Computed values

| Crystal | System | Functional | Remark | Soft phonon frequency for polarization along a [cm⁻¹] | Soft-mode wavenumber along b [cm⁻¹] | Soft TO mode frequency for E ∥ c [cm⁻¹] | Proportion of the ionic dielectric response along a arising from the soft phonon | Soft-mode fraction of the ionic dielectric constant along b | c-axis soft-mode contribution normalized to the c-axis ionic dielectric constant |
|---|---|---|---|---|---|---|---|---|---|
| anatase phase of TiO2 | C2/m film, (101) orientation, biaxial strain of -1%, with a, b, c as in ideal anatase | DFT-PBEsol | the same calculation in r2SCAN+rVV10 missed its lab check; r2SCAN+rVV10 missed a lab check of how strain shifts anatase's soft mode | 211 | 247 | 334 | 0.84 | 0.74 | 0.99 |